Calculated properties

1. amorphous InGaZnO4 of low density (5.24 g/cm³), In atom (with a share of the trapped electrons; neighbours O at 2.12, 2.20, 2.30 and 2.44 Å; nearest metal Zn at 2.60 Å; 1.69 Å from the defect) at an O vacancy (charge 0; the missing O was bonded to 1 In, 1 Ga and 1 Zn; nearest metals Zn at 1.7 Å, In at 1.7 Å, Ga at 2.8 Å, In at 3.1 Å and Ga at 3.3 Å): LAK ΔSCF on r2SCAN geometries (remark: not checked against measurements; a learned potential made the glass) In 3d core-level binding energy shift relative to the In average in the defect-free film -0.34 eV